Relaxed structures from a DFT study of Si on Sb's site next to a vacancy of Sb in GaSb (F-43m)

They can include metastable forms, forms that only their symmetry keeps from distorting, and reference structures, such as a clean host or a free molecule. Many lattices were held, and may come from another functional. Learned potentials proposed many of the starting structures, and made any amorphous part.

A supercell with the defect (32 Ga, 30 Sb and 1 Si atoms), relaxed in r2SCAN:
63
Lattice="0.0002 0 -12.2639 12.2651 0 -0.0002 0 -12.2653 0" pbc="T T T"
Ga 9.201 -9.216 -12.262
Ga 0.001 -6.134 -12.262
Ga 6.136 -6.144 -12.245
Sb 7.632 -10.762 -10.781
Sb 10.729 -1.553 -10.766
Sb 4.628 -1.516 -10.766
Sb 1.54 -10.74 -10.75
Sb 4.572 -7.663 -10.742
Sb 10.73 -7.667 -10.733
Sb 1.545 -4.594 -10.728
Sb 7.648 -4.577 -10.728
Ga 9.202 -12.242 -9.242
Ga 0.005 -9.194 -9.211
Ga 6.146 -9.183 -9.239
Ga 9.189 -6.121 -9.209
Ga 0.003 -3.067 -9.193
Ga 6.072 -3.085 -9.188
Ga 3.05 -0.035 -9.222
Ga 3.073 -6.065 -9.134
Sb 4.552 -10.699 -7.706
Sb 10.715 -10.721 -7.683
Sb 1.538 -7.656 -7.664
Sb 7.644 -7.643 -7.659
Sb 10.727 -4.595 -7.661
Sb 7.683 -1.579 -7.684
Sb 1.55 -1.539 -7.626
Sb 4.527 -4.426 -7.504
Ga 6.322 -12.049 -6.34
Ga 12.249 -12.24 -6.154
Ga 3.042 -9.192 -6.107
Ga 9.194 -9.186 -6.143
Ga 0.023 -6.102 -6.136
Ga 6.087 -6.086 -6.14
Ga 9.23 -3.053 -6.088
Ga 3.164 -2.672 -5.777
Sb 1.561 -10.787 -4.595
Sb 4.607 -7.668 -4.601
Sb 10.763 -7.673 -4.592
Sb 7.688 -4.614 -4.584
Sb 1.558 -4.527 -4.599
Sb 10.746 -1.522 -4.566
Sb 7.712 -10.764 -4.526
Ga 3.161 -0.335 -3.414
Ga 0.014 -9.24 -3.053
Ga 6.087 -9.247 -3.06
Ga 3.058 -6.121 -3.1
Ga 9.21 -6.182 -3.036
Ga 12.225 -3.121 -3.029
Ga 9.124 -0.165 -2.948
Ga 6.552 -3.219 -2.643
Sb 4.578 -10.928 -1.674
Sb 10.703 -10.767 -1.551
Sb 1.548 -1.551 -1.6
Sb 1.55 -7.674 -1.54
Sb 7.636 -7.707 -1.527
Sb 4.592 -4.597 -1.527
Sb 10.676 -4.606 -1.486
Si 7.716 -1.487 -1.476
Ga 3.086 -9.283 -0.078
Ga 9.079 -2.969 -0.076
Ga 6.224 -0.115 -0.137
Ga 0.012 -12.262 -0.032
Ga 3.061 -3.039 -0.002

A supercell with the defect (32 Ga, 30 Sb and 1 Si atoms), relaxed in HSE06:
63
Lattice="0.0002 0 -12.2639 12.2651 0 -0.0002 0 -12.2653 0" pbc="T T T"
Ga 0.003 -6.137 -12.26
Ga 6.14 -6.149 -12.242
Sb 7.627 -10.763 -10.786
Sb 1.541 -10.739 -10.753
Sb 10.738 -1.553 -10.762
Sb 4.628 -1.518 -10.764
Sb 4.571 -7.663 -10.741
Sb 10.726 -7.667 -10.735
Sb 1.545 -4.594 -10.727
Sb 7.646 -4.577 -10.723
Ga 9.206 -12.242 -9.249
Ga 0.007 -9.191 -9.215
Ga 6.147 -9.182 -9.241
Ga 9.189 -6.122 -9.208
Ga 0.009 -3.067 -9.187
Ga 6.068 -3.088 -9.181
Ga 3.048 -0.037 -9.224
Ga 3.08 -6.057 -9.128
Sb 4.547 -10.695 -7.712
Sb 10.71 -10.712 -7.69
Sb 1.539 -7.652 -7.668
Sb 7.64 -7.64 -7.661
Sb 10.726 -4.594 -7.661
Sb 7.69 -1.58 -7.69
Sb 1.55 -1.535 -7.622
Sb 4.517 -4.408 -7.484
Ga 6.352 -12.021 -6.367
Ga 12.239 -12.237 -6.163
Ga 3.042 -9.189 -6.108
Ga 9.196 -9.177 -6.142
Ga 0.027 -6.099 -6.136
Ga 6.083 -6.084 -6.143
Ga 9.233 -3.053 -6.086
Ga 3.154 -2.638 -5.738
Sb 1.553 -10.785 -4.607
Sb 4.606 -7.668 -4.601
Sb 10.769 -7.671 -4.592
Sb 7.692 -4.622 -4.587
Sb 1.556 -4.526 -4.594
Sb 10.749 -1.522 -4.568
Sb 7.72 -10.757 -4.525
Ga 3.137 -0.35 -3.43
Ga 0.016 -9.243 -3.053
Ga 6.085 -9.25 -3.061
Ga 3.056 -6.125 -3.099
Ga 9.214 -6.185 -3.035
Ga 12.219 -3.127 -3.026
Ga 9.128 -0.17 -2.949
Ga 6.559 -3.238 -2.636
Sb 4.571 -10.941 -1.69
Sb 10.704 -10.768 -1.553
Sb 1.545 -1.56 -1.6
Sb 1.549 -7.677 -1.54
Sb 7.636 -7.71 -1.529
Sb 4.59 -4.607 -1.522
Sb 10.673 -4.609 -1.48
Si 7.718 -1.495 -1.471
Ga 3.092 -9.287 -0.084
Ga 9.085 -2.971 -0.063
Ga 6.217 -0.118 -0.14
Ga 0.015 -12.264 -0.035
Ga 9.201 -9.22 0.001
Ga 3.063 -3.042 0.001

A supercell with the defect (32 Ga, 30 Sb and 1 Si atoms), relaxed in PBEsol:
63
Lattice="0.0002 0 -12.2639 12.2651 0 -0.0002 0 -12.2653 0" pbc="T T T"
Ga 9.202 -9.217 -12.26
Ga 6.136 -6.145 -12.248
Sb 7.632 -10.763 -10.78
Sb 10.726 -1.554 -10.769
Sb 4.631 -1.514 -10.767
Sb 1.539 -10.741 -10.75
Sb 4.573 -7.66 -10.743
Sb 10.732 -7.667 -10.734
Sb 1.549 -4.593 -10.731
Sb 7.646 -4.578 -10.729
Ga 9.199 -12.244 -9.239
Ga 0.003 -9.197 -9.211
Ga 6.147 -9.182 -9.238
Ga 9.188 -6.123 -9.212
Ga 0 -3.071 -9.198
Ga 6.07 -3.089 -9.186
Ga 3.049 -0.038 -9.221
Ga 3.073 -6.069 -9.136
Sb 4.548 -10.694 -7.71
Sb 10.715 -10.724 -7.682
Sb 1.537 -7.659 -7.667
Sb 7.646 -7.643 -7.659
Sb 10.723 -4.593 -7.662
Sb 7.678 -1.58 -7.684
Sb 1.553 -1.551 -7.629
Sb 4.518 -4.426 -7.504
Ga 6.3 -12.062 -6.328
Ga 12.259 -12.241 -6.158
Ga 3.043 -9.191 -6.104
Ga 9.192 -9.19 -6.143
Ga 0.022 -6.103 -6.143
Ga 6.089 -6.083 -6.144
Ga 9.23 -3.05 -6.085
Ga 3.174 -2.67 -5.778
Sb 1.561 -10.782 -4.59
Sb 4.61 -7.666 -4.602
Sb 10.763 -7.672 -4.594
Sb 7.695 -4.619 -4.583
Sb 1.556 -4.523 -4.608
Sb 10.754 -1.519 -4.569
Sb 7.711 -10.766 -4.526
Ga 3.162 -0.317 -3.398
Ga 6.088 -9.247 -3.06
Ga 3.058 -6.118 -3.106
Ga 0.013 -9.235 -3.05
Ga 9.214 -6.185 -3.033
Ga 12.223 -3.125 -3.029
Ga 9.129 -0.164 -2.952
Ga 6.565 -3.227 -2.633
Sb 4.577 -10.921 -1.667
Sb 10.702 -10.765 -1.554
Sb 1.544 -1.549 -1.604
Sb 1.555 -7.672 -1.541
Sb 7.637 -7.708 -1.527
Sb 4.59 -4.597 -1.527
Sb 10.675 -4.608 -1.482
Si 7.722 -1.481 -1.472
Ga 3.085 -9.28 -0.073
Ga 9.077 -2.972 -0.075
Ga 6.224 -0.113 -0.135
Ga 0.009 -12.26 -0.032
Ga 0.005 -6.135 0
Ga 3.063 -3.035 -0.004

A supercell with the defect (32 Ga, 30 Sb and 1 Si atoms), relaxed in RPBE:
63
Lattice="0.0002 0 -12.2639 12.2651 0 -0.0002 0 -12.2653 0" pbc="T T T"
Ga 9.198 -9.212 -12.261
Ga 6.123 -6.131 -12.26
Sb 7.623 -10.764 -10.784
Sb 10.737 -1.558 -10.765
Sb 4.634 -1.511 -10.765
Sb 1.545 -10.743 -10.748
Sb 4.57 -7.66 -10.743
Sb 10.733 -7.666 -10.734
Sb 1.553 -4.589 -10.732
Sb 7.641 -4.574 -10.731
Ga 9.193 -12.245 -9.24
Ga 0.004 -9.196 -9.212
Ga 6.14 -9.191 -9.231
Ga 9.183 -6.123 -9.218
Ga 0.011 -3.075 -9.181
Ga 6.062 -3.094 -9.178
Ga 3.043 -0.047 -9.213
Ga 3.078 -6.054 -9.122
Sb 4.543 -10.71 -7.695
Sb 10.714 -10.725 -7.681
Sb 1.543 -7.66 -7.664
Sb 7.64 -7.642 -7.661
Sb 10.715 -4.594 -7.66
Sb 7.668 -1.582 -7.675
Sb 1.581 -1.571 -7.595
Sb 4.502 -4.39 -7.468
Ga 6.247 -12.117 -6.27
Ga 0.005 -12.237 -6.16
Ga 6.078 -6.078 -6.154
Ga 3.036 -9.2 -6.094
Ga 9.187 -9.188 -6.142
Ga 0.029 -6.093 -6.146
Ga 9.231 -3.042 -6.082
Ga 3.248 -2.575 -5.683
Sb 1.59 -10.815 -4.567
Sb 4.613 -7.668 -4.604
Sb 10.775 -7.675 -4.591
Sb 7.681 -4.61 -4.592
Sb 1.578 -4.493 -4.627
Sb 10.764 -1.516 -4.568
Sb 7.707 -10.775 -4.522
Ga 3.244 -0.415 -3.495
Ga 6.084 -9.255 -3.057
Ga 3.048 -6.114 -3.122
Ga 0.024 -9.251 -3.047
Ga 9.207 -6.182 -3.04
Ga 12.232 -3.129 -3.025
Ga 9.126 -0.174 -2.955
Ga 6.532 -3.19 -2.666
Sb 4.565 -10.957 -1.701
Sb 10.694 -10.768 -1.556
Sb 1.565 -1.528 -1.633
Sb 1.559 -7.671 -1.544
Sb 7.629 -7.706 -1.529
Sb 4.571 -4.58 -1.546
Sb 10.671 -4.606 -1.48
Si 7.713 -1.476 -1.48
Ga 3.092 -9.294 -0.09
Ga 9.07 -2.961 -0.078
Ga 6.22 -0.112 -0.145
Ga 0.017 -12.255 -0.042
Ga 0.007 -6.134 -0.001
Ga 3.053 -3.018 -0.009
